Crystal; Space group; System; Method; Remark; Result
a free-standing (100) film of 6 cation layers cut from polar orthorhombic (Pca21) ZrO2; -; polar axis c, with 2 H2O taken up on each face per 26 Å² cell; r2SCAN on r2SCAN+rVV10 geometries; "the same calculation in r2SCAN+rVV10 missed its lab check; the bare film is only metastable"; E_ads per H2O on the clean slab (negative if exothermic) -1.315 eV
O(ads) on Ir(211) with 1.6 C5H4Et(ads) per nm² already present; -; 1.82 nm² cell; rev-vdW-DF2; "this method missed its lab check on clean surfaces; the clean surface's cell may differ in width"; change in adsorption energy relative to the clean surface (positive = weaker binding) -0.06 eV
bare α-Al2O3(0001); -; reaction SiH2(NEt2)2 → SiH2(NEt2)* + NEt2* (dissociative adsorption), 1.37 nm² cell; r2SCAN+rVV10; -; "newly formed Si–O bond distance in the final state 1.76 angstrom; newly formed N–Al bond distance in the final state 1.81 angstrom"
NbCl5 adsorbed on bare CoSi2(111), ending in a Si-Co-Si trilayer; -; coverage 0.91 per nm², intact; r2SCAN+rVV10; "not checked against measurements; partly dissociated, with a bond stretched by over 18%; at best metastable, as a reacted form is lower in r2SCAN+rVV10"; adsorption energy (negative if bound) -2.05 eV
gas-phase transfer of the allyl ligand from CpMo(CO)2(allyl) to SiH(CH3)3, yielding CpMo(CO)2H and Si(CH2CHCH2)(CH3)3; -; -; ωB97M-V//ωB97X-D3(BJ); not checked against measurements; "enthalpy change of the reaction at 298 K 134.8 kJ mol⁻¹; Gibbs free energy change for the reaction at 100 °C and 1 bar 118.7 kJ mol⁻¹; Gibbs free energy change for the reaction at 200 °C and 1 bar 114.7 kJ mol⁻¹; Gibbs free energy change for the reaction at 300 °C and 1 bar 110.8 kJ mol⁻¹; Gibbs free energy change for the reaction at 400 °C and 1 bar 106.9 kJ mol⁻¹"
bare Rh(111); -; ordered monolayer of the thiol C11H22S (R-SH → RS* + ½ H2, R = undec-10-enyl), 4.02 molecules per nm², 1 per cell; optB88-vdW on rev-vdW-DF2 geometries; "not checked against measurements; noisy by about 0.05 eV"; work function of the bare surface 5.46 eV
alpha-quartz SiO2; -; pair made of F incorporated on the O sublattice and Al incorporated on the Si sublattice (F_O–Al_Si), in its lowest form at each charge; HSE06; not checked against measurements; "P_min (q = 0), lowest principal value of the elastic dipole tensor P_ij (P > 0 for expansion) 0.7 eV; intermediate principal elastic dipole component, charge 0 (sign convention: positive = expansive) 1.7 eV; highest principal component of the elastic dipole tensor, P_max (charge state 0, positive for expansion of the host) 3.5 eV"
gas-phase dissociation TaCl4(Me-amd) → TaCl3(Me-amd) + Cl; -; Me-amd: N,N'-dimethylacetamidinato; PBE0-D3(BJ)//ωB97X-D3(BJ); not checked against measurements; dissociation energy at 0 K 3.89 eV
N-decorated V_O near the interface between SiO2 and GaN(1-100); -; 0.7 Å into the amorphous SiO2 from interface 1; HISS; "one site in one model; the defect moves or rebonds away from this site; includes a wider rearrangement of the stack; not checked against measurements"; "binding energy with respect to atomic N (positive = exothermic binding), q = +2 → +2 3.32 eV; binding energy with respect to atomic N (positive = exothermic binding), q = +1 → +1 3.34 eV; E_b vs. free N atom (E_F = E_V of GaN, positive when bound) 3.32 eV; energy released on binding a free N atom with the Fermi level in the middle of the GaN band gap 4.62 eV"
HfF4 (100) surface; -; ligand transfer F* + HBr → Br* + HF, which hands Br to a top Hf atom (originally bonded to 6 F), 1.52 nm² cell; rev-vdW-DF2//r2SCAN+rVV10; not checked against measurements; "ΔE_ads before reaction (negative if bound) -0.50 eV; ΔE_r from isolated reactants to desorbed products 0.27 eV; energy of reaction from the isolated reactants to the adsorbed products, without desorption -0.10 eV; desorption energy of the volatile product 0.37 eV"
bixbyite In2O3; Ia-3; C on O's site next to W on In's site, charge +1, on the In site with 6 O at 2.13 to 2.23 Å; r²SCAN; -; "Bader charge on a single O atom at 2.2 Å from the defect centre -1.24 e; Bader charge on a single O atom at 2.3 Å from the defect centre -1.23 e; average Bader charge of 2 O atoms 2.4 Å from the defect center -1.27 e; Bader charge on a single In atom at 2.7 Å from the defect centre 1.86 e; Bader charge on a single In atom at 2.9 Å from the defect centre 1.85 e; Bader charge on a single In atom at 3.0 Å from the defect centre 1.84 e"
amorphous In-Ga-Zn oxide (In:Ga:Zn = 1:1:4); -; "O atom (neighbours Ga at 1.86 Å (which has 4 O), Ga at 1.87 Å (3 O), Zn at 2.00 Å (4 O); 3.33 Å from the defect) at an O vacancy holding one H (charge 0; as H on metal; the missing O was bonded to 1 Ga and 2 Zn; nearest metals Zn at 1.7 Å, Ga at 1.8 Å, Zn at 2.1 Å, Zn at 3.1 Å and Zn at 3.2 Å)"; LAK on r2SCAN geometries; "not checked against measurements; a learned potential made the glass; it may ionize in a larger cell; this form is never the stable one in HSE06"; "isotropic component of the ¹⁷O hyperfine tensor -62.2 MHz; oxygen-17 principal hyperfine parameter A of smallest magnitude -49.8 MHz; ¹⁷O HFC tensor principal value of intermediate magnitude -50.3 MHz; largest-magnitude principal component of the oxygen-17 hyperfine interaction -86.3 MHz"
cuprite Cu2O; -; pair made of H at an interstitial site and a vacancy on the Cu sublattice (H_i–V_Cu), charge 0, C3v symmetry, local vibrational mode: the 5th highest of 5, mostly of atoms other than the defect's H, in a phonon gap; r²SCAN; "its lab check passed, but had no case like this; may depend on the cell's size and k-points"; "harmonic vibrational frequency 453 1/cm; harmonic frequency with the defect's H replaced by D 446 1/cm"
Si0.5Ge0.5(100)(2×1) surface with one chlorine atom bonded to each end of every dimer; -; "Cl atom (bonded to Si of the surface; Cl-surface Si 2.11 Å) of reacted Cl2 (split into 2 × Cl (on Si)), coverage 0.82 per nm²"; HSE06 ΔSCF on r2SCAN+rVV10 geometries; "not checked against measurements; one random arrangement of the alloy; other products may be lower"; chemical shift ΔE_b of the chlorine 2p3/2 binding energy relative to chlorine bonded to chlorine in Cl2 vapour -3.16 eV
pristine β-Ga2O3(010); -; "C atom (bonded to 3 H and C; one of 2 alike) of intact adsorbed iPrOH, coverage 0.73 per nm²"; r2SCAN+rVV10; the surface is metastable, as it has a lower form; "internuclear distance of the carbon-hydrogen bond 1.09 angstrom; r(C-C) 1.51 angstrom; z coordinate relative to the highest non-hydrogen atom of the slab without adsorbate 2.9 angstrom"
amorphous phase of In-Ga-Zn-O with 2:3:1 cation stoichiometry; -; O atom (bonded to 2 In and 2 Zn at 1.97 to 2.21 Å), defect-free, quenched sample 6; r²SCAN; "such values missed their lab check; a learned potential made the glass"; "¹⁷O C_Q -2.24 MHz; η (EFG) 0.71"
fluorinated monoclinic HfO2(-111), with 18.3 F per nm²; -; "surface Hf atom (bonded to 3 O, 4 F and H; 2.2 Å below the adsorbate-free surface's top heavy atom) beside intact adsorbed Si2H6, coverage 0.76 per nm²"; r2SCAN on r2SCAN+rVV10 geometries; "the surface is metastable, as it has a lower form; less sure, as electrons probably drifted into a level that the hole pulls down"; Bader charge on Hf in the core-hole state, including the charge of the hole 2.85 e
amorphous In-Ga-Zn oxide (In:Ga:Zn = 3:1:2); -; "O atom (bonded to 2 In and 1 Ga; 2.51 Å from the defect) at an O vacancy holding two H (charge 0; as two H on metals; the missing O was bonded to 4 In; nearest metals In at 2.1 Å, In at 2.2 Å, In at 2.5 Å, In at 2.5 Å and Ga at 3.6 Å)"; r²SCAN; "not checked against measurements; a learned potential made the glass; with the core hole its sign may differ"; "O 1s binding energy shift in the initial-state approximation, relative to the O mean in the pristine film -0.41 eV; initial-state oxygen 1s core-electron binding energy minus that of the same atom without the defect -0.38 eV"
C-type Y2O3; -; Ge incorporated on the Y sublattice (Ge_Y), on the Y site with 6 O neighbours at a mean 2.28 Å, net spin 0 μB at charge +1 and 1 μB at charge 0; HISS; "one charge is never the lowest (negative U); this method missed its lab check"; "transition level ε(0/+1) measured from the VBM 5.00 eV; transition level ε(0/+1) measured down from the CBM 1.42 eV"
MoSi2; I4/mmm, No. 139; diffusion of interstitial H, no tunneling, in the fastest direction, within the (001) plane, under 1 bar of H2, as if the solution stayed dilute and no compound formed; r2SCAN+rVV10 + harmonic transition-state theory on rescaled r2SCAN geometries and vibrations; not checked against measurements; "log10 P (permeability in atoms/m/s, T = 100 °C) -2.4; log10 P (permeability in atoms/m/s, T = 400 °C) 7.3; log10 P (permeability in atoms/m/s, T = 800 °C) 11.8"
ZrBr4* + SiI3* → ZrBr3* + SiBrI3* on Si-terminated ZrSi2(021), indexed in the c < a < b setting; -; -; harmonic transition-state theory on optB88-vdW//rev-vdW-DF2; "the same calculation in rev-vdW-DF2 missed its lab check on barriers; only an estimate, as no saddle converged"; "log₁₀(k_1/s⁻¹), forward step, per site with θ = 1 for each adsorbed reactant, T = 200 °C 4.9; log₁₀(k_1/s⁻¹), forward step, per site with θ = 1 for each adsorbed reactant, T = 300 °C 6.5; log₁₀(k_1/s⁻¹), forward step, per site with θ = 1 for each adsorbed reactant, T = 400 °C 7.7"
GaAs; F-43m, No. 216; O interstitial at the As core of the vacancy-type Frank partial, Burgers vector 1/3⟨111⟩, line along ⟨110⟩, fault plane (111), lowest core structure found, one defect per 16.0 Å of line; r²SCAN; -; "nearest-neighbor distance of O at the dislocation core, charge state 0 1.77 angstrom; Löwdin atomic charge of O at the dislocation core (defect charge state 0) -0.71 e; distance of the lowest-energy site from the dislocation core centre, charge state 0 2.6 angstrom; excess Voronoi volume, in the undecorated dislocation core, of the lowest-energy site for defect charge 0 10.0 %"
SiH2I adsorbed on Si-terminated IrSi(011) (axes b < a < c) precovered with 2.5 CH2CHCH2 per nm²; -; 1.57 nm² cell; optB88-vdW//rev-vdW-DF2; the same calculation in rev-vdW-DF2 missed its lab check on clean surfaces; energy of formation from SiH4(g), HI(g) and H2(g) -2.45 eV
Ni2Al3; P-3m1, No. 164; free-standing [0001] nanowire (d = 0.59 nm), 10 atoms per repeat, as Al6Ni4; PBEsol on rescaled r2SCAN geometries; "this method missed its lab check on elements' work functions; counted from a Fermi level inside its gap"; Φ 4.36 eV
(0001) face of 4H-SiC with one hydrogen atom bonded to every surface silicon atom; -; etch step (*C)3Si• + XeF2(g) → (*C)3SiF + XeF(g) (the dangling bond taking F from XeF2), 0.98 nm² cell; HSE06-D3(BJ)//r2SCAN+rVV10 with a ωB97M-V cluster correction; "not checked against measurements; on the hexagonally stacked one of this polytype's two terraces"; "relative energy of the separated products (separated reactants = 0) -4.45 eV; ΔE_rxn from isolated reactants to adsorbed products (before desorption) -4.64 eV; desorption energy E_des of the volatile product 0.18 eV"
outward diffusive transport of N at the mixed Ni–Si termination of NiSi(010); -; axes b < a < c, 1.7 N atoms/nm², from its most stable site up to 2.15 Å deep to that on the surface; rev-vdW-DF2; "not checked against measurements; a host atom moved far off its site; metastable, as a structure with a displaced host atom lies lower; a whole plane shifted sideways, so it may depend on the slab's size"; "effective barrier for the overall process, ZPE not included 0.06 eV; ZPE correction to E_a -0.02 eV; attempt frequency at 300 °C 6e+12 s⁻¹"
ligand-exchange intermediate for WOF4(g) + In(CH3)3(g) → WO(CH3)F3(g) + In(CH3)2F(g); -; singlet, with both the old and the new bonds; PBE0-D3(BJ)//ωB97X-D3(BJ); not checked against measurements; ΔH(298 K) relative to separated reactants -29.4 kJ mol⁻¹
ordered Hf0.5Zr0.5O2; Pc, No. 7; S incorporated on the O sublattice (S_O), on the O site with 2 Hf + 2 Zr neighbours at a mean 2.19 Å, net spin 1 μB at charge +5 and 0 μB at charge +4, in a metastable form at charge +5; HSE06; "it has rearranged away from the named sites; one charge is never the lowest (negative U); an unsure charge correction; a lower structure may be missing; the host itself traps this carrier about as well"; "transition level ε(+4/+5) measured from the VBM 0.15 eV; transition level ε(+4/+5) measured down from the CBM 5.47 eV"
MoO2I2(a) → MoOI2(a) + O(a) on the Mo(321) surface with a preadsorbed oxygen density of 10.8 atoms/nm²; -; 1.11 nm² cell; optB88-vdW//rev-vdW-DF2; "the same calculation in rev-vdW-DF2 missed its lab check on clean surfaces' barriers; the barrier may be far too high, as the path may not begin at the reactant's lowest pose; the saddle has no imaginary mode on a rigid slab; the layer rearranges into a higher form than its reference, and a lower one may exist"; "apparent activation barrier, referenced to the gas-phase reactant -2.54 eV; change in transition-state energy from the clean surface, with both energies relative to the gas 4.20 eV"
sublimation 1/2 Ga2(C6H15OSi)4H2(s) → GaC12H31O2Si2(g) (C6H15OSi has SMILES CC(C)(C)[Si](C)(C)[O-]); -; molecular crystal, space group Pbcn, 4 formula units per primitive cell, hypothetical packing copied from the Al analogue; r2SCAN-D4//rev-vdW-DF2; the same calculation in rev-vdW-DF2 missed its lab check on differences between like compounds; "static sublimation energy without vibrational contributions 181.1 kJ mol⁻¹; approximate solid-to-gas enthalpy change at 298 K (static energy change − 2RT) 176.1 kJ mol⁻¹"
PtS2-supported PtSSe layer (Se-Pt-S bottom to top) in AbC CbA registry; -; sites lettered from the bottom, anions in capitals, strained to a common lattice; rev-vdW-DF2; "not checked against measurements; sensitive to the choice of valence shells"; "energy referenced to the AbC AcB stacking order 112.39 meV per unit cell; vertical distance between the nearest atomic planes of adjacent layers 3.709 angstrom"
Zn-Sn codoped zincblende AlN with 8.33% and 8.33% of the cations replaced, respectively; -; stress-free, one quasi-random Al40Zn4Sn4N48 cell; r2SCAN+rVV10; the same calculation in HSE06 missed its lab check; calculated energy band gap (counting any defect levels) 2.30 eV